With r²SCAN, we obtain for monoclinic CoPt2Ni8 [C2/m, No. 12] a DOS near EF (about ±0.4 eV) of 1.067 states/eV per atom, a degree of spin polarisation around EF of -70.28 % and a largest atomic spin magnetic moment of 2.044 μ_B.
Calculations on orthorhombic TaGe2 [Pnma, No. 62] with HSE06 yield a DOS near EF (about ±0.4 eV) of 0.360 states/eV per atom.
Calculations on rhombohedral Pd4In3 [R-3, No. 148] (under uniaxial strain of +2.25% in the [1-100] direction) with HSE06 yield a DOS near EF (about ±0.4 eV) of 0.293 states/eV per atom, a strain energy Es of 2.124 meV/atom and a σ (uniaxial, tension positive) of 0.858 GPa.
With GGA-PBEsol, we obtain for monoclinic CuBiTe [C2/c, No. 15] (at the lattice parameters of AuBiTe) (remark: doubtful: it relaxed to a cell whose proportions differ from the given one's by over 8%) a DOS near EF (about ±0.4 eV) of 0.370 states/eV per atom.
With LDA, we obtain for monoclinic AlGa3Sn4Se4 [Pm, No. 6] (at the lattice parameters of AlGa3Sn4Te4) a DOS near EF (about ±0.4 eV) of 0.180 states/eV per atom.
Calculations on Ti4Se7Te [P3m1] with N12 yield a DOS near EF (about ±0.4 eV) of 0.447 states/eV per atom.
With GGA-PBEsol, we obtain for orthorhombic Zr3Ti2Si3 [Cmcm, No. 63] a DOS near EF (about ±0.4 eV) of 0.863 states/eV per atom.
Calculations on trigonal TiMo3S2Te6 [P3m1, No. 156] (pressure: 4.5 GPa) with MVS yield a DOS near EF (about ±0.4 eV) of 0.260 states/eV per atom.